DFT results

When SmPdIn (space group P-62m) is calculated with r²SCAN, the elastic shear modulus is 25 GPa and the Young's modulus is 67 GPa.
When Cu2Al2TeS3 (space group C2) is calculated with AMSET without the carriers' screening of phonons (r2SCAN's bands fitted to HSE06's, with spin-orbit coupling), the ratio of POP to total scattering rate for holes in the pristine crystal at T = 600 K is 96 %, the p-type power factor anisotropy at 600 K (AMSET, best-axis peak over worst-axis value at the same doping) is 1.3, the maximum p-type power factor along the best axis at 600 K from AMSET is 18.1 μW/(cm K²), the electrical conductivity σ computed with AMSET for 10¹⁹ cm⁻³ hole doping at 600 K is 11 S/cm and the hole mobility at p = 10¹⁹ cm⁻³ and 600 K (AMSET) is 7 cm2/V·s.
We ran r2SCAN+U on KMn3O6 (space group Cm) (temperature: 300) (remark: without scattering by spins) and found that its lattice thermal conductivity along the most conductive direction at 300 K (BTE, r2SCAN+U) is 14.52 W m-1 K-1, its r2SCAN+U BTE mean phonon thermal conductivity at 300 K neglecting phonon-isotope scattering is 9.64 W m-1 K-1, its κ_L along a at 300 K (BTE, r2SCAN+U) is 12.57 W m-1 K-1, its κ_lat,b (300 K, BTE, r²SCAN+U) is 14.52 W m-1 K-1 and its phonon thermal conductivity in the c direction at 300 K from the BTE with r2SCAN+U force constants is 2.34 W m-1 K-1.
We ran r²SCAN on the (001) facet of CsGaBr4 (space group Pnma) and found that its E_vac − E_VBM is 7.25 eV.